crystal	space group	theory	DOS at the Fermi level [per eV per atom]
Co7Pd	Fm-3m	r2SCAN	0.78
V5Ni4Pt	P4/mmm	r2SCAN	0.80
Cu2Au8Zn	C2/m	r2SCAN	0.30
ZrNb3	Cmcm	r2SCAN	1.29
Ca8Rh2Sn	C2/m	r2SCAN	0.59
Y3CoGa	C2/m	r2SCAN	0.58
Ti3TaN2	Cmcm	r2SCAN	0.40
Ba6RhPdAu2	R3	r2SCAN	0.70